{"formula": "ZrGeSi2O8", "sg": "Pm", "xc": "DFT (PBE)", "formation energy [eV per atom]": -2.4}